First-principles data

Task: estimate the DFT-r2SCAN result for Be2Ti3O8 (Cmce).
Answer: theoretical density 3.92 g/cc, energy above the convex hull of competing phases 133 meV atom⁻¹ and cohesive energy Ec 6.50 eV per atom

Q: What does DFT-r2SCAN give for the He_i defect in Ti2Pt3AuAl14 (I4mm)?
A: The total magnetic moment of the cell with one extra He atom relative to the pristine cell is 0.00 μ_B.

Task: estimate the DFT-PBEsol result for Ba5Ge3 (P4/ncc).
Answer: enthalpy of formation -0.56 eV per atom

Q: What does DFT-r2SCAN give for AcTaO4 (I41/a)?
A: The enthalpy of formation is -3.51 eV per atom.

Task: estimate the DFT-r2SCAN result for the (001) surface of Mg18Ni8CdInSb8Te12 (Pm) (remark: on the second side of (001), next to Cd, In and Ni).
Answer: energy of dissociatively adsorbed H2 with adjacent fragments, using the r²SCAN functional -0.27 eV

Task: estimate the DFT-r2SCAN result for Ga23Sn2As23 (Pmm2).
Answer: calculated bandgap energy 0.28 eV

Q: What does r2SCAN+rVV10 give for the neutral V_Se defect in AlGeSe (P-3m1)?
A: The net moment change per monovacancy (ΔM_vac) is 0.00 μ_B.

Q: What does HSE06, as a correction to r2SCAN give for the (11-20) face of magnesium metastannate (MgSnO3) (R3c) (against: InP)?
A: The HSE06 ionization potential is 9.05 eV and the electron affinity (EA) from the HSE06 hybrid functional is 4.91 eV.

Q: What does r2SCAN+rVV10 give for ScZr2Ru4Bi (I4/mmm)?
A: The net magnetic moment μ is 0.00 μB/atom.

Task: estimate the DD-RSH-CAM with spin-orbit coupling result for NaSr2YMg8N8 (C2/m).
Answer: calculated bandgap energy 3.41 eV

Q: What does DFT-HSE06 give for AsTe3 (P321)?
A: The calculated bandgap energy is 1.53 eV.

Q: What does DFT-r2SCAN give for Na3SeF (Pm-3m)?
A: The theoretical density is 3.09 g/cc, the energy above the convex hull of competing phases is 17 meV atom⁻¹ and the cohesive energy Ec is 3.25 eV per atom.

Q: What does DFT-r2SCAN give for TiNbTc (I4mm)?
A: The mean atomic volume is 16.0 Å³/atom.

Q: What does band alignment in G0W0 (on r2SCAN's bands) give for the (0001) face of cadmium hydroxychloride (Cd(OH)Cl) (P-3m1)?
A: The G₀W₀ ionisation potential (IP) is 9.77 eV and the E_vac − E_CBM (G0W0, most stable face) is 5.33 eV.

Task: estimate the DFT-HSE06 result for cubic pyrochlore calcium pyrotantalate.
Answer: calculated minimum vertical gap between the valence and conduction bands 3.79 eV

Task: estimate the r2SCAN0 result for ZnSc2O4 (Fd-3m).
Answer: calculated bandgap energy 6.10 eV

Task: estimate the optB86b-vdW result for Li5AlTe4 (Pmmn).
Answer: theoretical density 3.56 g/cc and energy above the convex hull of competing phases 27 meV atom⁻¹

In experiments on BaO (rock salt, Fm-3m), the shear modulus is 36.7 GPa (280 K, adiabatic, Hill average of single-crystal constants, ultrasonic pulse).
Q: What does DFT-PBEsol give for NiAs-type barium oxide?
A: The rigidity modulus is 30 GPa and the E is 79 GPa.

Q: What does r2SCAN+rVV10 give for the (0001) surface of WHg7As7P6 (R3)?
A: The surface energy per unit area is 0.24 J m-2.

Q: What does r2SCAN+U give for Ni13FeO14 (C2/m)?
A: The enthalpy of formation is -1.25 eV per atom.

Task: estimate the DFT-r2SCAN result for ordered YbZr0.75Ti0.25O3 (P-1).
Answer: theoretical density 8.01 g/cc, energy above the convex hull of competing phases 3 meV atom⁻¹, cohesive energy Ec 6.75 eV per atom and density of states at the Fermi level 0.22 per eV per atom

Task: estimate the optB86b-vdW result for Cs2LiAlAs2 (Cmce).
Answer: enthalpy of formation -0.70 eV per atom

Q: What does OFR2 give for Pd9Ge2Si2Te4 (Cm)?
A: The theoretical density is 7.90 g/cc and the density of states at the Fermi level is 0.35 per eV per atom.

Q: What does DFT-r2SCAN give for Ba12Zr9W2O36 (Cmmm)?
A: The enthalpy of formation is -3.41 eV per atom.